compound, space group, case, theory, DOS near E_F (about ±0.4 eV) [states/eV per atom]
trigonal ScB2As3, No. 164, under an applied pressure of 4.5 GPa, PBEsol+SOC, 0.500
HfWN2, P-6, -, r²SCAN, 0.142